DFT results

magnesium ditelluride (MgTe2) [Pnnm, no. 58], Se_Te defect, 1 in 32
functional: r2SCAN+D3(BJ)-ATM
calculated widest DOS gap near the Fermi level EF: 1.012 eV
calculated occupied-unoccupied gap: 1.012 eV